Compound; Space group; System; Functional; Remark; Result
B2 Lu1 Rh3; No. 191; -; PBEsol + Boltzmann transport; "the same calculation in r2SCAN missed its lab check; the mean free path is too short for Boltzmann transport to be reliable"; "phonon-limited electrical resistivity along a at 373 K 104 uOhm cm; electrical resistivity due to phonon scattering at 373 K, current along c 17.4 uOhm cm; orientationally averaged phonon-limited resistivity at 373 K 39.1 uOhm cm"
Si(111) with one H on each top Si atom; -; etch step (*Si)SiH(OH)2 + HF(g) + H2O(g) → *SiH + H2O(g) + SiHF(OH)2(g) (HF breaking the last Si-Si back bond, with H2O as the proton's relay), 1.15 nm² slab cell; HSE06-D3(BJ)//r2SCAN+rVV10; not checked against measurements; "combined adsorption energy of the two reactant molecules before reaction (negative = exothermic) -1.03 eV; ΔE (separated reactants → separated products) -1.12 eV; reaction energy to the adsorbed products, referenced to the separated reactants, excluding desorption -1.68 eV; total desorption energy of both gaseous products 0.56 eV"
adlayer of TiCp on Si-terminated C49-TiSi2(021) (axes a < c < b); -; slab cell with a surface area of 1.9 nm²; rev-vdW-DF2; not checked against measurements; "mean reaction energy per adsorbate for forming the adlayer from Ti(s), CH₄(g) and H₂(g), at 0.5 nm⁻² 2.84 eV; mean reaction energy per adsorbate for forming the adlayer from Ti(s), CH₄(g) and H₂(g), at 1.1 nm⁻² 2.86 eV; mean reaction energy per adsorbate for forming the adlayer from Ti(s), CH₄(g) and H₂(g), at 1.6 nm⁻² 2.87 eV; mean reaction energy per adsorbate for forming the adlayer from Ti(s), CH₄(g) and H₂(g), at 2.1 nm⁻² 3.00 eV; mean reaction energy per adsorbate for forming the adlayer from Ti(s), CH₄(g) and H₂(g), at 2.6 nm⁻² 3.20 eV; mean reaction energy per adsorbate for forming the adlayer from Ti(s), CH₄(g) and H₂(g), at 3.2 nm⁻² 3.36 eV"
amorphous Si3N4 with 4.3 NH2 and 4.3 NH per nm²; -; "Mo(CO)6 adsorbed on a full inhibitor layer of benzenethiol (bound by PhSH + NH2* → C6H5S* + NH3; 3.4 per nm²), 1.16 nm² cell, gas at 10 Pa"; transition-state theory on ωB97M-V//r2SCAN+rVV10; "not checked against measurements; one patch of a glass that a learned potential made; the slab has a lower form; with estimated vibrations"; log₁₀ of the equilibrium fractional surface coverage of the undissociated molecule at 250 °C, reactions excluded -8.1
gaseous SnH3(NMe2); -; name: (dimethylamido)trihydridotin; binary-encounter-Bethe (BEB) theory on Hartree-Fock orbitals with an ωB97M-V threshold; not checked against measurements; "maximum total electron-impact ionization cross section 12.9 Å²; electron energy E_max at peak ionization cross section 68 eV"
Hf₀.₅Zr₀.₅O₂:Ni (Pca2₁, 6.25% cation-site substitution, 3.12% of O sites vacant for charge balance); -; zero stress, single Hf₁₅Zr₁₅Ni₂O₆₂ SQS, homogeneous polarization switching via Pbcm, O ions crossing the cation planes; r2SCAN+rVV10; not checked against measurements; "ΔEsw (switching barrier) 167.0 meV per formula unit; energy of the polarization-reversed state with respect to the starting state, for a fixed dopant arrangement 26.4 meV per formula unit; Ps = ΔP/2 along the c axis 70.0 μC/cm²"
tetragonal zirconium dioxide; -; Feᵢ, chemical potentials referenced to the elemental phases; HSE; "a lower state may be missing; an unsure finite-size correction; a hybrid suits this metal reservoir poorly; not checked against measurements"; formation energy in the +6 charge state with the Fermi level at the valence band maximum -12.29 eV
gas-phase dissociative ionization e⁻ + SnMe2Br → SnMeBr⁺ + CH3 + 2 e⁻; -; -; PBE0-D3(BJ)//ωB97X-D3(BJ); not checked against measurements; reaction threshold energy from thermochemistry at 0 K 9.72 eV
isolated Ru adatom on Cu(111) under 3% biaxial tensile strain; -; -; r2SCAN+rVV10; -; "closest Cu separation at the diffusion saddle point (lowest-barrier hop) 2.39 angstrom; perpendicular height at the transition state for the most favourable hop, referenced to the clean surface's highest atom 1.80 angstrom; Bader charge at the saddle point for the most favorable hop 0.06 e; absolute value of the Hirshfeld-projected spin moment on the adatom, easiest-hop TS 2.58 Bohr magnetons"
the gas-phase dissociation SiH2(NHMe2)⁻ (in loosely held pieces) → SiH(NHMe2)⁻ (as loosely held pieces) + H; -; -; ωB97M-V//ωB97X-D3(BJ); "not checked against measurements; the ion is at best metastable; a dipole-bound anion wouldn't show in this basis"; dissociation energy (T = 0 K) 3.17 eV
the gas-phase protolysis RhCl(CO)2 + (CH3)3CNH2 → Rh((CH3)3CNH)(CO)2 + HCl; -; -; collision-limit rate theory on ωB97M-V//ωB97X-D3(BJ); "this method missed its lab check on rates; no saddle was found, and the real rate may be far lower; the pair may be trapped as a complex"; "log₁₀ of an upper limit to the reaction efficiency per collision at 100 °C in the high-pressure limit -12.1; log₁₀ of an upper limit to the reaction efficiency per collision at 200 °C in the high-pressure limit -9.9; log₁₀ of an upper limit to the reaction efficiency per collision at 300 °C in the high-pressure limit -8.5; log₁₀ of an upper limit to the reaction efficiency per collision at 400 °C in the high-pressure limit -7.5"
Sr₃Zr₂O₇ in the Ruddlesden-Popper structure; -; (001) film at -2% biaxial strain, space group Cmc21; GGA-PBEsol; not checked against measurements; computed band gap Eg 3.88 eV